Calculated properties

- IrCo2 (I4/mcm): revPBE (remark: doubtful: it includes the strain energy of another functional's geometry) E_form 0.37 eV/atom
- K2MnO2 (Ibam): PBE+U unit-cell edge length a 6.246 Å, b-axis lattice constant 10.49 Å, unit-cell parameter c 5.607 Å
- NaLaZr2O6 (I-42m): mBJ (remark: doubtful) conduction-band effective mass 5.39 m_e
- CuCoPtNi (Pmmm): DFT-PBE magnetization M 0.67 Bohr magnetons per atom